Relaxed structures from a DFT study of Sc on Si's site at the C core of the basal 30° Shockley partial in SiC (P63mc)

They can include metastable forms and reference structures, such as a clean host or a free molecule. Learned potentials proposed many of the starting structures, and made any amorphous part.

The defect in the dipole's cell (C448ScSi447, charge +1, net moment 2 μB), relaxed in r2SCAN:
896
Lattice="19.1785 -20.1684 -0.681 18.2296 20.1684 0.7312 0 0 12.3107" pbc="T T T"
Si 11.857 0.222 0.031
Si 20.821 -2.201 0.13
C 15.392 -0.338 0.063
C 17.267 -17.957 0.19
Si 20.83 -17.329 0.197
C 20.883 -15.44 0.249
C 20.901 -5.354 0.241
Si 19.109 -4.731 0.227
C 19.059 -2.836 0.153
C 24.439 -2.798 0.186
Si 15.496 -2.226 0.189
Si 26.215 -2.149 0.206
C 15.551 -15.434 0.284
Si 19.112 -14.807 0.259
C 19.14 -12.913 0.29
C 24.499 -12.923 0.313
Si 15.586 -12.289 0.325
Si 20.925 -12.288 0.291
C 15.594 -10.407 0.326
C 20.933 -10.397 0.302
Si 17.372 -9.775 0.302
Si 22.714 -9.762 0.322
C 17.367 -7.884 0.284
C 22.708 -7.86 0.316
Si 15.589 -7.268 0.3
Si 20.921 -7.245 0.283
C 15.572 -5.387 0.273
Si 13.793 -4.774 0.323
Si 24.475 -4.698 0.277
C 13.758 -2.896 0.292
C 13.805 -12.905 0.365
C 10.256 -10.392 0.433
C 26.287 -10.401 0.381
Si 12.038 -9.778 0.38
Si 28.071 -9.768 0.446
C 12.035 -7.899 0.362
Si 10.253 -7.296 0.432
Si 26.286 -7.214 0.389
C 10.247 -5.428 0.447
C 26.283 -5.299 0.357
Si 10.25 -2.368 0.418
C 28.067 -7.853 0.473
Si 8.475 -4.797 0.518
Si 29.896 -4.702 0.537
C 31.673 -5.348 0.592
C 8.477 -2.918 0.568
C 29.938 -2.799 0.594
C 3.215 -2.844 0.676
Si 4.99 -2.22 0.669
Si 31.754 -2.194 0.683
Si 8.624 0.249 0.671
C 5.054 -0.325 0.772
C 31.875 -0.297 0.829
Si 3.311 0.316 0.789
Si 35.419 0.322 0.835
Si 30.148 0.353 0.896
C 3.418 2.206 0.877
Si 7.04 2.794 0.944
C 8.835 2.117 0.997
C 30.204 2.245 1.021
Si 33.741 2.848 0.958
C 7.085 4.689 0.995
Si 5.299 5.342 0.965
Si 7.111 7.862 1.038
Si 28.487 2.974 1.143
Si 10.696 5.296 1.114
Si 32.019 5.377 1.068
C 10.688 7.212 1.118
C 12.492 4.674 1.238
C 28.488 4.824 1.164
Si 26.707 5.424 1.243
C 26.707 7.297 1.235
Si 12.472 7.852 1.196
Si 28.486 7.906 1.176
C 12.464 9.755 1.209
Si 24.925 10.399 1.234
C 24.928 12.279 1.234
Si 12.473 12.922 1.243
C 24.997 2.256 1.32
Si 12.516 2.771 1.322
C 17.865 4.724 1.348
C 23.182 4.755 1.322
Si 16.073 5.344 1.311
Si 21.4 5.375 1.339
C 16.051 7.243 1.273
C 21.383 7.265 1.307
Si 17.826 7.875 1.298
Si 23.151 7.898 1.286
C 17.817 9.765 1.29
C 23.149 9.777 1.27
Si 14.248 10.389 1.256
Si 19.595 10.399 1.293
C 14.253 12.292 1.279
C 19.603 12.293 1.303
Si 17.827 12.915 1.309
Si 23.157 12.908 1.279
C 17.852 14.805 1.341
C 23.172 14.791 1.313
Si 16.081 15.438 1.337
Si 21.408 15.431 1.345
Si 25.07 0.362 1.45
C 14.334 2.18 1.402
C 19.707 2.215 1.422
Si 17.913 2.834 1.413
Si 23.218 2.87 1.372
C 16.13 17.335 1.398
Si 17.921 17.964 1.419
C 23.351 -0.297 1.53
Si 19.809 0.32 1.528
C 17.999 19.86 1.497
C 18.065 -0.324 1.56
Si 14.449 0.287 1.575
C 19.927 -17.958 1.721
Si 18.165 -17.327 1.738
C 16.405 -2.853 1.726
C 21.737 -2.823 1.692
Si 18.157 -2.212 1.679
Si 23.504 -2.184 1.689
C 12.656 -0.368 1.682
C 18.213 -15.439 1.792
Si 16.447 -14.804 1.823
Si 21.79 -14.812 1.797
C 21.817 -12.914 1.828
Si 18.252 -12.29 1.834
Si 23.605 -12.292 1.85
C 18.261 -10.403 1.84
Si 20.04 -9.768 1.838
C 14.699 -7.888 1.849
C 20.034 -7.873 1.824
Si 18.252 -7.255 1.816
C 18.232 -5.368 1.779
C 23.585 -5.333 1.818
Si 16.449 -4.744 1.791
Si 21.785 -4.719 1.773
C 27.205 -2.724 1.819
Si 12.84 -2.25 1.814
C 16.47 -12.914 1.855
Si 12.925 -12.276 1.916
C 12.928 -10.401 1.91
C 23.61 -10.395 1.867
Si 14.705 -9.775 1.869
Si 25.394 -9.76 1.911
C 25.389 -7.847 1.918
Si 12.917 -7.277 1.89
Si 23.599 -7.231 1.859
C 12.9 -5.397 1.877
Si 27.191 -4.662 1.902
Si 9.363 -9.777 1.983
C 9.361 -7.904 1.976
Si 7.588 -7.28 2.036
Si 28.967 -7.226 2.029
C 28.976 -5.316 2.046
Si 11.123 -4.779 1.97
C 11.081 -2.863 1.999
C 7.596 -5.405 2.065
Si 5.836 -4.752 2.12
Si 7.655 -2.262 2.149
Si 29.045 -2.17 2.132
Si 32.583 -4.723 2.155
C 5.869 -2.857 2.182
C 32.631 -2.824 2.221
Si 2.344 -2.208 2.225
C 7.793 -0.369 2.244
Si 34.432 -2.202 2.264
C 2.411 -0.313 2.305
Si 0.661 0.32 2.321
Si 6.005 0.291 2.303
C 29.253 -0.29 2.428
C 34.518 -0.306 2.363
Si 32.765 0.332 2.394
Si 27.622 0.551 2.407
Si 4.337 2.824 2.433
C 6.116 2.178 2.451
C 32.845 2.22 2.492
C 4.39 4.716 2.488
Si 9.779 2.73 2.618
Si 31.099 2.867 2.561
C 9.788 4.648 2.62
C 31.125 4.751 2.613
Si 7.999 5.312 2.558
C 8.006 7.224 2.582
Si 9.792 7.851 2.647
C 27.614 2.365 2.703
Si 29.371 5.421 2.695
C 13.374 7.23 2.747
C 29.375 7.294 2.706
C 9.786 9.758 2.674
Si 11.569 10.393 2.739
Si 25.843 2.927 2.829
C 25.826 4.793 2.801
Si 13.393 5.325 2.779
Si 24.05 5.401 2.846
C 18.721 7.255 2.844
C 24.042 7.283 2.823
Si 15.153 7.864 2.8
Si 20.491 7.885 2.844
Si 25.815 7.905 2.781
C 15.143 9.759 2.801
C 20.485 9.771 2.83
C 25.814 9.776 2.765
Si 16.924 10.393 2.826
Si 22.26 10.403 2.814
C 11.569 12.303 2.767
C 16.931 12.292 2.842
C 22.267 12.291 2.819
Si 15.153 12.915 2.828
Si 20.494 12.915 2.844
C 11.604 2.132 2.87
C 22.359 2.231 2.93
Si 15.237 2.82 2.929
Si 20.574 2.849 2.947
C 15.19 4.711 2.85
C 20.528 4.736 2.889
Si 18.743 5.361 2.881
C 15.178 14.809 2.86
C 20.516 14.802 2.877
Si 18.748 15.436 2.891
C 18.792 17.33 2.949
C 26.056 -0.249 3.009
Si 22.451 0.338 3.048
C 17.04 2.204 2.962
C 15.414 -0.341 3.105
C 20.712 -0.312 3.087
Si 17.157 0.308 3.072
C 19.061 -2.836 3.232
Si 20.821 -2.2 3.209
C 17.267 -17.957 3.267
Si 20.833 -17.331 3.272
C 20.885 -15.441 3.326
Si 19.112 -14.808 3.336
C 15.571 -5.383 3.346
C 20.902 -5.354 3.32
Si 19.11 -4.731 3.305
C 13.756 -2.879 3.334
C 24.451 -2.787 3.262
Si 15.503 -2.228 3.25
Si 26.235 -2.129 3.287
Si 11.793 0.251 3.267
C 15.551 -15.434 3.361
C 13.806 -12.904 3.443
C 19.14 -12.914 3.368
C 24.498 -12.921 3.39
Si 15.587 -12.288 3.402
Si 20.925 -12.289 3.368
C 15.594 -10.407 3.402
C 20.933 -10.398 3.379
Si 17.372 -9.774 3.379
Si 22.714 -9.763 3.4
C 12.034 -7.9 3.44
C 17.366 -7.883 3.361
C 22.708 -7.861 3.394
Si 15.587 -7.266 3.377
Si 20.921 -7.245 3.361
C 26.284 -5.299 3.433
Si 13.792 -4.767 3.389
Si 24.48 -4.693 3.354
C 10.256 -10.392 3.513
C 26.287 -10.401 3.459
Si 12.037 -9.778 3.457
Si 28.071 -9.767 3.523
C 28.068 -7.853 3.549
Si 10.254 -7.292 3.5
Si 26.286 -7.214 3.466
C 10.25 -5.423 3.515
Si 8.479 -4.793 3.603
Si 29.895 -4.702 3.619
Si 10.234 -2.321 3.628
C 31.672 -5.348 3.67
C 8.477 -2.919 3.671
C 3.218 -2.843 3.748
C 29.934 -2.799 3.682
Si 4.996 -2.22 3.737
Si 31.749 -2.19 3.766
C 5.073 -0.325 3.815
Si 3.322 0.314 3.846
C 31.854 -0.292 3.92
Si 8.59 0.266 3.866
Si 35.421 0.322 3.914
Si 30.108 0.362 3.991
C 3.422 2.204 3.952
Si 7.033 2.807 4.025
Si 33.742 2.848 4.035
Si 5.297 5.346 4.042
C 8.809 2.141 4.085
C 30.205 2.244 4.103
C 7.079 4.699 4.074
Si 32.02 5.377 4.146
Si 7.11 7.862 4.115
C 10.219 -0.504 4.158
Si 28.482 2.936 4.228
C 28.484 4.802 4.246
Si 10.7 5.301 4.188
C 10.69 7.216 4.194
C 12.504 4.693 4.308
Si 26.709 5.419 4.322
C 26.708 7.294 4.313
Si 12.473 7.856 4.271
Si 28.486 7.907 4.255
C 12.464 9.757 4.285
C 23.149 9.777 4.348
Si 14.249 10.39 4.334
Si 24.925 10.4 4.312
C 24.929 12.281 4.312
Si 12.473 12.922 4.321
C 24.999 2.264 4.395
Si 12.541 2.8 4.396
Si 23.219 2.87 4.449
C 17.865 4.725 4.426
C 23.181 4.755 4.4
Si 16.075 5.348 4.39
Si 21.4 5.375 4.417
C 16.052 7.246 4.35
C 21.383 7.266 4.385
Si 17.826 7.876 4.376
Si 23.151 7.898 4.363
C 17.818 9.766 4.367
Si 19.595 10.399 4.371
C 14.253 12.293 4.356
C 19.603 12.293 4.382
Si 17.827 12.915 4.387
Si 23.158 12.909 4.355
C 17.852 14.805 4.42
C 23.174 14.792 4.387
Si 16.082 15.438 4.415
Si 21.409 15.432 4.421
Si 25.11 0.379 4.511
C 14.362 2.191 4.473
C 19.709 2.216 4.5
Si 17.916 2.836 4.493
C 16.131 17.334 4.476
Si 17.922 17.964 4.498
C 18.063 -0.322 4.635
C 23.372 -0.288 4.597
Si 14.553 0.295 4.633
Si 19.808 0.321 4.605
C 17.999 19.859 4.579
C 12.861 -0.372 4.69
C 19.931 -17.96 4.799
Si 18.167 -17.329 4.816
C 16.399 -2.849 4.8
C 21.741 -2.819 4.768
Si 18.154 -2.21 4.755
Si 23.508 -2.177 4.763
C 18.214 -15.44 4.87
Si 16.447 -14.804 4.901
Si 21.787 -14.809 4.875
C 16.47 -12.913 4.933
C 21.816 -12.912 4.905
Si 18.253 -12.29 4.912
Si 23.604 -12.292 4.927
C 18.261 -10.403 4.918
C 23.61 -10.394 4.945
Si 14.709 -9.779 4.946
Si 20.04 -9.768 4.915
C 14.708 -7.897 4.926
C 20.033 -7.873 4.901
Si 18.25 -7.255 4.894
Si 23.599 -7.231 4.935
C 12.931 -5.426 4.949
C 18.23 -5.367 4.856
C 23.586 -5.333 4.893
Si 16.445 -4.742 4.868
Si 21.787 -4.717 4.85
C 27.199 -2.731 4.899
Si 12.89 -2.261 4.877
Si 12.925 -12.274 4.993
C 12.929 -10.399 4.988
Si 25.394 -9.758 4.988
C 25.389 -7.845 4.995
Si 12.933 -7.29 4.965
Si 11.162 -4.835 5.036
Si 27.19 -4.663 4.98
Si 9.366 -9.769 5.062
C 9.366 -7.889 5.056
Si 7.588 -7.277 5.114
Si 28.966 -7.227 5.107
C 7.592 -5.404 5.144
C 28.975 -5.319 5.124
C 11.178 -3.004 5.051
Si 5.83 -4.754 5.197
Si 32.584 -4.724 5.232
Si 7.606 -2.248 5.223
Si 29.023 -2.157 5.212
C 5.846 -2.867 5.26
C 32.634 -2.826 5.297
Si 2.354 -2.208 5.303
Si 34.433 -2.202 5.34
C 7.618 -0.354 5.325
C 2.435 -0.312 5.381
C 34.521 -0.306 5.437
Si 0.673 0.319 5.398
Si 5.929 0.308 5.385
C 29.162 -0.263 5.495
Si 32.772 0.333 5.464
C 6.097 2.193 5.529
Si 4.33 2.835 5.512
C 32.847 2.221 5.569
Si 31.101 2.869 5.636
C 4.384 4.723 5.565
Si 8.002 5.315 5.633
Si 9.806 2.746 5.677
C 9.796 4.659 5.694
C 31.126 4.752 5.69
C 8.007 7.227 5.66
Si 9.792 7.854 5.724
C 27.592 2.367 5.78
Si 29.373 5.423 5.765
C 13.375 7.241 5.823
C 29.376 7.295 5.781
C 9.786 9.76 5.751
C 25.816 9.78 5.842
Si 11.57 10.393 5.817
C 11.57 12.303 5.845
C 10.262 -0.499 5.915
C 11.646 2.161 5.915
Si 25.831 2.933 5.907
C 15.191 4.718 5.93
C 25.822 4.797 5.88
Si 13.395 5.34 5.858
Si 24.047 5.403 5.924
C 18.72 7.255 5.922
C 24.042 7.285 5.9
Si 15.154 7.868 5.878
Si 20.491 7.885 5.922
Si 25.816 7.907 5.858
C 15.144 9.762 5.879
C 20.486 9.771 5.908
Si 16.925 10.395 5.904
Si 22.261 10.404 5.891
C 16.932 12.292 5.92
C 22.268 12.293 5.897
Si 15.153 12.914 5.906
Si 20.495 12.916 5.922
C 15.178 14.808 5.938
C 17.044 2.208 6.042
C 22.361 2.231 6.008
Si 15.238 2.828 6.011
Si 20.575 2.849 6.026
C 20.528 4.736 5.967
Si 18.742 5.361 5.96
C 20.518 14.803 5.955
Si 18.75 15.437 5.969
C 18.797 17.332 6.027
C 25.969 -0.281 6.075
Si 11.918 0.271 6.143
Si 22.458 0.338 6.119
Si 27.604 0.554 6.082
C 15.444 -0.33 6.197
C 20.714 -0.311 6.164
Si 17.172 0.313 6.161
C 17.267 -17.957 6.345
C 19.06 -2.834 6.309
C 24.438 -2.797 6.342
Si 15.511 -2.218 6.334
Si 20.821 -2.2 6.286
Si 20.833 -17.331 6.352
C 15.551 -15.434 6.439
C 20.885 -15.441 6.404
Si 19.113 -14.808 6.414
C 19.14 -12.914 6.446
Si 20.925 -12.289 6.446
C 17.366 -7.883 6.44
Si 20.921 -7.245 6.438
C 15.572 -5.384 6.426
C 20.902 -5.353 6.396
Si 19.11 -4.73 6.382
Si 24.475 -4.698 6.433
C 13.767 -2.885 6.414
Si 26.214 -2.149 6.361
C 13.805 -12.904 6.521
C 24.498 -12.922 6.467
Si 15.586 -12.287 6.481
C 15.594 -10.405 6.482
C 20.933 -10.398 6.457
C 26.287 -10.397 6.535
Si 12.037 -9.774 6.536
Si 17.372 -9.773 6.458
Si 22.715 -9.762 6.477
C 12.034 -7.892 6.518
C 22.708 -7.86 6.471
Si 15.588 -7.265 6.455
Si 26.286 -7.214 6.544
C 26.282 -5.299 6.512
Si 13.795 -4.765 6.464
Si 10.258 -2.297 6.513
C 10.258 -10.391 6.589
Si 28.071 -9.766 6.601
C 28.068 -7.852 6.628
Si 10.257 -7.28 6.587
C 10.256 -5.4 6.6
C 31.673 -5.348 6.747
Si 8.483 -4.779 6.669
Si 29.896 -4.702 6.693
C 8.497 -2.899 6.716
C 29.938 -2.799 6.75
C 3.222 -2.843 6.831
Si 5.001 -2.219 6.821
Si 31.754 -2.194 6.839
Si 8.678 0.267 6.762
C 5.078 -0.325 6.922
Si 3.325 0.315 6.943
C 31.875 -0.297 6.984
Si 35.419 0.322 6.991
C 3.423 2.204 7.032
Si 30.148 0.353 7.052
C 8.844 2.133 7.139
Si 7.048 2.798 7.092
Si 33.741 2.848 7.113
C 7.084 4.694 7.149
Si 5.299 5.343 7.118
C 30.203 2.245 7.176
Si 32.02 5.377 7.224
Si 7.108 7.867 7.192
Si 28.487 2.974 7.298
C 28.488 4.824 7.32
Si 10.697 5.311 7.268
C 10.688 7.224 7.272
Si 28.487 7.907 7.331
C 12.502 4.713 7.379
Si 26.708 5.424 7.399
C 16.05 7.247 7.43
C 26.708 7.298 7.391
Si 12.473 7.856 7.351
Si 23.151 7.899 7.441
C 12.465 9.758 7.365
C 17.817 9.766 7.445
C 23.149 9.777 7.425
Si 14.249 10.39 7.412
Si 19.595 10.399 7.449
Si 24.925 10.4 7.389
C 14.253 12.293 7.434
C 24.928 12.281 7.389
Si 12.473 12.922 7.399
Si 23.158 12.91 7.434
C 14.346 2.201 7.549
C 24.997 2.256 7.476
Si 12.517 2.816 7.471
Si 23.217 2.87 7.529
C 17.864 4.726 7.506
C 23.181 4.755 7.478
Si 16.073 5.349 7.471
Si 21.4 5.375 7.495
C 21.383 7.265 7.463
Si 17.825 7.876 7.454
C 19.603 12.293 7.459
Si 17.827 12.915 7.465
C 17.852 14.806 7.497
C 23.175 14.794 7.469
Si 16.081 15.438 7.493
Si 21.41 15.432 7.5
C 12.816 -0.381 7.649
Si 25.069 0.362 7.606
C 19.708 2.216 7.579
Si 17.915 2.836 7.573
C 16.13 17.335 7.553
Si 17.922 17.964 7.575
C 18.067 -0.321 7.722
C 23.35 -0.297 7.687
Si 14.501 0.304 7.696
Si 19.81 0.321 7.688
C 17.998 19.86 7.653
C 21.735 -2.822 7.848
Si 18.156 -2.21 7.836
Si 23.502 -2.184 7.846
C 19.928 -17.958 7.876
Si 18.166 -17.327 7.893
C 18.214 -15.439 7.948
C 18.232 -5.367 7.934
Si 16.448 -4.741 7.946
Si 21.784 -4.719 7.929
C 16.403 -2.849 7.881
Si 12.881 -2.219 7.94
Si 16.447 -14.804 7.978
Si 21.79 -14.813 7.952
C 16.471 -12.914 8.01
C 21.817 -12.915 7.983
Si 18.253 -12.29 7.989
Si 23.605 -12.291 8.004
C 18.261 -10.403 7.995
C 23.61 -10.394 8.022
Si 14.704 -9.772 8.024
Si 20.04 -9.768 7.993
C 14.696 -7.881 8.004
C 20.034 -7.872 7.979
Si 12.915 -7.265 8.043
Si 18.251 -7.254 7.971
Si 23.599 -7.231 8.015
C 12.898 -5.375 8.027
C 23.585 -5.333 7.973
C 27.205 -2.724 7.974
Si 12.925 -12.274 8.071
C 12.928 -10.399 8.065
Si 9.364 -9.773 8.136
Si 25.394 -9.758 8.066
C 9.363 -7.896 8.128
C 25.389 -7.846 8.073
Si 11.124 -4.745 8.123
Si 27.191 -4.662 8.058
Si 7.589 -7.276 8.188
Si 28.967 -7.226 8.185
C 7.6 -5.399 8.216
C 28.976 -5.316 8.201
C 11.083 -2.768 8.151
Si 5.84 -4.747 8.274
Si 32.582 -4.723 8.311
C 5.883 -2.851 8.337
Si 7.675 -2.255 8.296
Si 29.045 -2.17 8.287
C 32.631 -2.824 8.377
Si 2.347 -2.207 8.379
Si 34.432 -2.202 8.419
C 7.854 -0.361 8.389
C 2.416 -0.312 8.456
C 34.517 -0.306 8.518
Si 0.664 0.32 8.474
Si 6.027 0.294 8.45
Si 32.765 0.332 8.549
C 29.253 -0.29 8.584
Si 27.622 0.551 8.562
C 6.125 2.18 8.603
C 32.845 2.22 8.647
Si 4.341 2.824 8.587
C 4.391 4.716 8.643
Si 31.099 2.867 8.716
Si 7.99 5.331 8.71
C 7.999 7.237 8.737
Si 9.78 2.777 8.754
C 9.766 4.685 8.771
C 31.125 4.751 8.768
Si 29.372 5.421 8.85
Si 9.79 7.854 8.803
C 9.786 9.761 8.83
C 27.614 2.365 8.859
Si 13.389 5.33 8.938
C 13.373 7.235 8.906
C 29.376 7.295 8.861
Si 25.816 7.906 8.936
C 25.816 9.778 8.92
Si 11.57 10.393 8.895
C 11.57 12.303 8.923
C 11.572 2.275 8.966
Si 25.843 2.927 8.985
C 15.186 4.712 9.01
C 20.527 4.737 9.046
C 25.826 4.793 8.956
Si 18.741 5.361 9.038
Si 24.05 5.401 9.001
C 18.72 7.255 9
C 24.043 7.283 8.978
Si 15.152 7.865 8.958
Si 20.491 7.885 9
C 15.143 9.76 8.957
C 20.485 9.771 8.986
Si 16.924 10.394 8.982
Si 22.26 10.403 8.969
C 16.931 12.292 8.998
C 22.267 12.292 8.974
Si 15.153 12.915 8.984
Si 20.494 12.915 8.999
C 15.178 14.809 9.016
C 20.516 14.803 9.032
Si 18.749 15.436 9.046
C 17.035 2.204 9.12
C 22.358 2.231 9.087
Si 15.229 2.817 9.086
Si 20.573 2.849 9.105
C 18.794 17.331 9.104
C 20.708 -0.312 9.248
C 26.056 -0.249 9.164
Si 17.146 0.308 9.237
Si 22.449 0.338 9.206
C 15.403 -0.339 9.267
Sc 11.575 0.138 9.264
C 17.268 -17.957 9.422
Si 20.833 -17.331 9.427
C 19.057 -2.835 9.39
C 24.451 -2.787 9.418
Si 15.499 -2.224 9.408
Si 20.818 -2.2 9.367
Si 26.235 -2.13 9.442
C 15.552 -15.434 9.516
C 20.885 -15.441 9.481
Si 19.113 -14.808 9.491
C 19.14 -12.914 9.523
C 24.496 -12.919 9.546
Si 20.925 -12.288 9.523
C 20.933 -10.398 9.534
Si 17.372 -9.773 9.534
C 17.366 -7.882 9.515
C 22.708 -7.861 9.549
Si 15.587 -7.264 9.533
Si 20.92 -7.245 9.516
C 15.57 -5.382 9.502
C 20.9 -5.354 9.475
Si 13.794 -4.761 9.543
Si 19.108 -4.73 9.462
Si 24.48 -4.693 9.51
C 13.753 -2.877 9.489
C 13.806 -12.904 9.598
Si 15.587 -12.288 9.556
C 15.594 -10.406 9.556
C 26.287 -10.398 9.616
Si 12.038 -9.775 9.611
Si 22.714 -9.763 9.555
C 12.035 -7.894 9.594
Si 26.286 -7.214 9.622
C 26.284 -5.299 9.589
C 10.257 -10.39 9.666
Si 28.071 -9.767 9.68
C 28.068 -7.853 9.705
Si 10.256 -7.287 9.651
C 10.252 -5.411 9.666
C 31.672 -5.348 9.826
Si 8.473 -4.802 9.76
Si 29.895 -4.703 9.774
C 8.464 -2.923 9.833
C 29.934 -2.799 9.837
Si 10.231 -2.382 9.844
C 3.22 -2.842 9.901
Si 4.999 -2.219 9.891
Si 31.749 -2.19 9.921
C 5.079 -0.323 9.962
Si 3.323 0.315 9.996
C 31.854 -0.292 10.076
Si 8.533 0.3 10.062
Si 35.421 0.322 10.068
Si 30.108 0.362 10.146
C 3.424 2.205 10.106
C 8.814 2.157 10.237
Si 7.027 2.817 10.18
Si 33.742 2.848 10.19
C 7.076 4.705 10.229
Si 5.294 5.349 10.199
C 30.205 2.244 10.258
Si 10.695 5.302 10.342
Si 32.02 5.377 10.301
Si 7.107 7.867 10.272
Si 28.482 2.936 10.383
C 28.484 4.802 10.401
C 10.687 7.218 10.351
Si 12.472 7.853 10.43
Si 28.486 7.908 10.409
C 12.464 9.756 10.443
Si 12.51 2.782 10.525
C 12.496 4.69 10.472
Si 16.07 5.345 10.548
Si 26.71 5.419 10.477
C 16.05 7.244 10.508
C 21.383 7.266 10.541
C 26.709 7.295 10.468
Si 17.825 7.875 10.532
Si 23.151 7.899 10.518
C 17.817 9.765 10.523
C 23.149 9.777 10.502
Si 14.248 10.389 10.49
Si 19.595 10.399 10.526
Si 24.925 10.401 10.466
C 14.253 12.292 10.512
C 19.603 12.293 10.537
C 24.929 12.282 10.464
Si 12.473 12.922 10.477
Si 17.827 12.915 10.542
Si 23.158 12.91 10.509
C 23.174 14.794 10.54
C 14.333 2.174 10.624
C 24.999 2.264 10.55
Si 23.219 2.871 10.604
C 17.862 4.724 10.583
C 23.182 4.755 10.555
Si 21.401 5.375 10.572
C 17.852 14.805 10.575
Si 16.082 15.438 10.57
Si 21.409 15.432 10.575
C 16.131 17.334 10.631
C 10.004 -0.644 10.655
Si 25.11 0.379 10.666
C 19.703 2.215 10.658
Si 17.909 2.833 10.65
Si 17.922 17.964 10.652
C 17.999 19.859 10.731
C 18.046 -0.323 10.801
C 23.373 -0.288 10.752
Si 14.484 0.269 10.787
Si 19.797 0.319 10.766
C 21.74 -2.82 10.923
Si 18.147 -2.211 10.915
Si 23.508 -2.177 10.919
C 12.823 -0.454 10.946
C 19.93 -17.959 10.953
Si 18.167 -17.328 10.971
C 18.214 -15.44 11.025
Si 21.785 -14.808 11.031
Si 18.249 -7.255 11.049
C 18.228 -5.367 11.012
C 23.586 -5.334 11.048
Si 16.442 -4.742 11.026
Si 21.786 -4.718 11.006
C 16.391 -2.848 10.962
Si 16.447 -14.804 11.056
C 16.47 -12.913 11.088
C 21.815 -12.911 11.061
Si 12.925 -12.274 11.148
Si 18.252 -12.29 11.067
Si 23.604 -12.291 11.084
C 12.929 -10.399 11.142
C 18.261 -10.403 11.072
C 23.61 -10.394 11.101
Si 14.71 -9.78 11.101
Si 20.04 -9.768 11.071
Si 25.393 -9.758 11.145
C 14.71 -7.9 11.081
C 20.033 -7.872 11.057
Si 12.936 -7.294 11.122
Si 23.599 -7.231 11.091
C 12.937 -5.431 11.107
Si 27.19 -4.663 11.136
C 27.199 -2.731 11.054
Si 12.889 -2.288 11.06
Si 9.366 -9.771 11.214
C 9.366 -7.892 11.205
C 25.389 -7.845 11.151
Si 11.163 -4.863 11.206
C 11.179 -3.043 11.245
Si 7.587 -7.282 11.268
Si 28.966 -7.227 11.262
C 7.588 -5.41 11.298
C 28.975 -5.319 11.279
Si 5.825 -4.757 11.353
Si 32.584 -4.724 11.387
C 5.837 -2.869 11.418
Si 7.591 -2.251 11.391
Si 29.023 -2.157 11.368
C 32.634 -2.826 11.452
Si 2.353 -2.208 11.456
Si 34.434 -2.202 11.495
C 2.433 -0.312 11.532
C 7.574 -0.348 11.515
Si 5.895 0.316 11.55
C 34.522 -0.306 11.592
Si 0.671 0.319 11.551
Si 32.773 0.333 11.619
C 29.162 -0.263 11.651
C 6.091 2.198 11.684
C 32.847 2.221 11.724
Si 4.325 2.839 11.668
C 4.382 4.726 11.722
Si 9.793 2.74 11.845
Si 31.101 2.869 11.791
C 31.126 4.753 11.845
Si 8 5.314 11.79
C 8.006 7.226 11.815
C 27.592 2.367 11.935
C 9.792 4.652 11.853
Si 29.373 5.423 11.92
C 29.376 7.295 11.936
Si 9.792 7.851 11.881
C 9.786 9.758 11.908
C 25.823 4.797 12.035
Si 13.387 5.322 12.017
C 13.372 7.229 11.985
Si 15.151 7.863 12.035
Si 25.816 7.907 12.013
C 15.143 9.759 12.034
C 25.816 9.78 11.997
Si 11.569 10.392 11.973
Si 22.261 10.404 12.046
C 11.57 12.302 12.001
C 11.618 2.123 12.076
Si 25.832 2.934 12.062
C 15.184 4.705 12.087
C 20.528 4.736 12.122
Si 18.742 5.36 12.114
Si 24.048 5.404 12.079
C 18.721 7.255 12.077
C 24.042 7.285 12.055
Si 20.491 7.885 12.077
C 20.485 9.771 12.064
Si 16.924 10.393 12.059
C 16.931 12.291 12.075
C 22.268 12.293 12.051
Si 15.153 12.914 12.061
Si 20.495 12.915 12.077
C 15.178 14.808 12.093
C 20.518 14.803 12.109
Si 18.75 15.436 12.124
C 10.174 -0.565 12.183
C 25.97 -0.281 12.23
Si 27.605 0.554 12.236
C 17.029 2.202 12.199
C 22.361 2.231 12.163
Si 15.22 2.809 12.16
Si 20.575 2.848 12.181
C 18.796 17.332 12.181
C 20.714 -0.312 12.318
Si 17.139 0.307 12.326
Si 22.457 0.338 12.273
